Simulation summary

Calculations on cubic niobium stannide (+0.8% [001] uniaxial strain) with HSE yield a near-Fermi-level density of states (DOS, window half-width ≈ 0.2 eV) of 1.043 states/eV per atom.